Simulation summary

## TiAl₂ (I4₁/amd, tetragonal), biaxial ε_∥ = +0.75%, (001) plane
rMS-RPBEl results
mean density of states in a window of roughly ±0.4 eV centred on E_F: 0.436 states/eV per atom

## Ir₂HgGa (P4₂/mmc, tetragonal)
LAK results
remark: doubtful
reflectance (589 nm): 51.25 %
real part of the complex refractive index at 589 nm: 3.159
k at 589 nm: 2.936
real part of the complex refractive index at 193 nm: 2.393